First-principles data

| Compound | Space group | System | Theory | Remark | Highest phonon wavenumber at q = 0 (without LO–TO splitting) [cm⁻¹] |
|---|---|---|---|---|---|
| Li2SiF6 | P-31m, trigonal | - | SevenNet-0+D3(BJ) (machine-learned potential) | without LO-TO splitting | 645 |
| intermetallic Ru2NiAl3 | P-3m1, trigonal | biaxially strained by +1.5% in the (0001) plane | DFT-r2SCAN | without LO-TO splitting | 369 |